DFT results

Cs6KNaS4 (space group I-42m) / BEEF-vdW / CBM effective mass: 0.36 mₑ
monoclinic Cs$_2$RbInI$_4$ (space group P2/m), magnesium substitutional on indium (MgIn), on 1 of 4 sublattice sites / r2SCAN+D4 / total spin magnetic moment of the cell: 1 Bohr magnetons / largest atomic spin magnetic moment: 0.599 Bohr magnetons
RuCo2CuAl4 (space group I4/mmm), (100) surface, 3.9 Å film / DFT-HSE06 / spin polarization near E$_F$: 24.00 % / largest atomic spin magnetic moment: 1.810 Bohr magnetons
rhombohedral HfZn$_3$Ga$_3$ (space group R$\bar{3}$m), lead substitutional on gallium (PbGa), on 1 of 12 sublattice sites / vdW-DF3-opt2 / N(E) within ~0.4 eV of E$_F$: 0.264 states/eV per atom